DFT results

Within transition-state theory on HSE06-D3(BJ)//r2SCAN+rVV10, WCl5 adsorbed on a full inhibitor layer of acetic acid (bound by AcOH + OH* → C2H3O2* + H2O; 3.4 per nm²), less one molecule per cell, on amorphous SiO2 film surface with an areal OH density of 4.1/nm² (surface cell area 1.45 nm², p = 10 Pa) (remark: not checked against measurements; one patch of a glass that a learned potential made; the slab has a lower form; with estimated vibrations) is found to have a log10 θ_mol,eq (fractional, non-reactive) at 400 °C of -4.4.